formula	case	theory	d(In–N) at the TS (bond formed) [Å]	d(C–Ga) at the TS (bond formed) [Å]	transition-state interatomic distance of the In–C bond broken in the reaction [Å]	lower bound on ν_imag at the transition state [cm-1]
unpassivated clean GaN(112̄0) surface	reaction In(CH3)3(g) → In(CH3)2* + CH3* (dissociative adsorption; In(CH3)2 goes to the N atom and CH3 to the Ga atom) at two bonded surface atoms (bare Ga and bare N), 1.14 nm² cell	r2SCAN+rVV10	2.21	2.43	2.28	108